Calculated properties

When Ga2NiLa (space group Cmmm, no. 65) (at 9 GPa) is calculated with DFT (r2SCAN), the maximum first-shell La–neighbour separation r_max is 3.273 Å and the volume strain ε_V is -8.007 %.

We ran DFT-PBEsol on ordered LaNiGa1.5Al0.5 (space group Amm2, no. 38) (+1.5% biaxial strain in the (010) plane) and found that its maximum first-shell La–neighbour separation r_max is 3.466 Å and its strain component in the direction normal to (010) is -0.863 %.

We ran DFT-PBEsol on La2TiO5 (space group Pnma) and found that its maximum first-shell La–neighbour separation r_max is 2.551 Å.

When LaKSiS4 (space group P21/m, no. 11) (-0.5% uniaxial strain along [100]) is calculated with DFT (r2SCAN), the maximum first-shell La–neighbour separation r_max is 2.986 Å and the mean ε_trans is 0.138 %.

When Al2YLaO6 (space group Imm2, no. 44) is calculated with DFT-PBEsol, the maximum first-shell La–neighbour separation r_max is 2.978 Å.

We ran DFT (r2SCAN) on AuLa (space group Cmcm, no. 63) (-1% biaxial strain in the (001) plane) and found that its maximum first-shell La–neighbour separation r_max is 3.217 Å and its strain component in the direction normal to (001) is 1.206 %.

When FeMn3La4Si4 (space group Pmm2, no. 25) (-3% biaxial strain in the (001) plane) is calculated with DFT-PBEsol, the maximum first-shell La–neighbour separation r_max is 3.479 Å and the strain component in the direction normal to (001) is 4.729 %.

When Al4Pd3Ag3La2 (space group Amm2, no. 38) (-1.6% biaxial strain in the (100) plane) is calculated with DFT-PBE, the maximum first-shell La–neighbour separation r_max is 3.665 Å and the strain component in the direction normal to (100) is 1.363 %.